| compound | symmetry | system | theory | result |
|---|---|---|---|---|
| Al4PAs2Sb | Amm2 | neutral Al vacancy (next to 2 As and 2 P), 32-atom cell, from the pure elements | PBEsol | defect formation enthalpy ΔHf 3.86 eV |
| ScSe2 | P-1, triclinic | nanosheet, 3 layers | HSE06+D3 | electron affinity χ 4.39 eV |
| Mg2Cd2SeTe3 | R3m, rhombohedral | neutral V_Te (site 3 of 3), 32-atom cell | HSE06 | calculated largest Eg near the Fermi energy 1.309 eV; calculated HOMO-LUMO energy gap ΔEHL 1.309 eV |
| RbTiSe2 | C2/c, monoclinic | (001) slab, 8.3 Å film | r2SCAN+rVV10 | ionization potential (IP) 4.34 eV |
| V8W | I4/mmm | - | HSE06 | calculated band gap 0.00 eV |
| MnGe | P6/mmm, hexagonal | (10-10) slab, 15.9 Å film | PBEsol | N(E) within ~0.2 eV of EF 0.546 states/eV per atom; DOS spin polarization near EF 2.50 %; largest local spin magnetic moment μ_spin 2.097 Bohr magnetons |
| RbTlIn2I3Cl | Pm, monoclinic | - | HSE06 | calculated band gap 2.68 eV |
| Cd3Zn2SSe4 | R3m, rhombohedral | (11-20) slab, 4.1 Å film | PBEsol | ionization potential (IP) 5.81 eV |